DFT results

DFT-HSE06 gives K2AlH5 (space group P4/mmm) (remark: without LO-TO splitting) a highest optical phonon frequency at Γ of 1516 cm^-1.
mBEEF gives SrPb3S4 (space group R-3m) (-0.5% uniaxial strain along [1-100]) an atomic volume of 27.2 A^3/atom.
MACE-MPA-0 (machine-learned potential) predicts that Ga3AlSbP3 (space group Pm, no. 6) has a minimum optical phonon frequency ω_min at the Γ point (imaginary modes negative) of 56.05 cm^-1.
DFT-PBEsol predicts that TaTiVN3 (space group P-6, no. 174) has an atomic volume of 10.2 A^3/atom.
mBEEF predicts that HfZrV2Ge2 (space group I4mm, no. 107) has a DOS within ~0.2 eV of EF of 0.502 states/eV per atom.
DFT-PBEsol predicts that AgIr2Sn2 (space group P-3m1, no. 164) has an E_f of -0.04 eV per atom.
MACE-MPA-0 (machine-learned potential) predicts that TiPd4 (space group I4/m, no. 87) has an E_f of -0.50 eV per atom.
optB88-vdW gives YPt4Ag (space group F-43m, no. 216) a computed energy gap of 0.00 eV.
LAK predicts that Ga2AlAsSb2 (space group P3m1, no. 156) (+2.25% uniaxial deformation along [0001], cell otherwise fixed) has a computed energy gap of 0.00 eV.
r2SCAN+rVV10 gives Pb4SSeTe2 (space group Pm) a reciprocal of the direction-averaged inverse hole effective mass of 0.146 m₀.
HSE06+D3 predicts that CaClI (space group C2/m, no. 12) (uniaxial strain ε = +1.5% along [001]) has a computed lowest direct bandgap of 5.356 eV, a strain-induced change in total energy of 0.697 meV/atom and a σ (uniaxial, tension positive) of 0.450 GPa.
BLYP gives Ir4P4Te3S (space group R3, no. 146) (+1.5% equibiaxial strain in (0001)) an atomic volume of 19.7 A^3/atom.
PET-OMat-S (machine-learned potential) predicts that InCuSn (space group F-43m, no. 216) has a longitudinal wave velocity of the polycrystalline aggregate of 3.424 km/s, a polycrystalline transverse sound velocity of 1.587 km/s and a ΘD (elastic) of 190.0 K.
PET-MAD-S 1.6 (machine-learned potential) gives Ti2CN4 (space group P-3m1) an atomic volume of 10.5 A^3/atom.
DFT-PBEsol gives ZnSiN2 (space group R-3m, no. 166) (at 2 GPa) (remark: without LO-TO splitting) a highest optical phonon frequency at Γ of 729 cm^-1.
DFT-PBEsol predicts that ZnHfO3 (space group R3c, no. 161) (uniaxial strain ε = +0.75% along [1-100]) has an ε(0) of 30.8.